DFT results

r2SCAN+rVV10 predicts that CsCuCdSe2 [Cmme, orthorhombic] has a volume of 29 Å³/atom.

DFT (PBEsol) gives a Sb_Sn center (site 2 of 3) in La2PdCu3Sn4 [C222, orthorhombic] (1-in-12 replacement) a density of states within about 0.4 eV of the Fermi level of 0.429 states/eV per atom.

DFT (PBEsol) gives the (010) face of In5PAsSb3 [Imm2, orthorhombic] (thickness t = 8.9 Å) a surface energy of 0.5 J/m2.

HSE06 hybrid DFT gives a S_F center (site 1 of 3) in BaBOF3 [P21/c, monoclinic] (1-in-24 replacement) a substitution energy of 6.0 eV.